{"compound": "HfPt4Se9Te", "space_group": "P3m1", "system": "neutral Se monovacancy (V_Se) (site 6 of 9), 45-atom host supercell, chemical potentials taken from the elemental phases", "method": "r2SCAN+D3(BJ)-ATM", "remark": "doubtful: it includes the strain energy of another functional's geometry", "ΔEf [eV]": 2.07}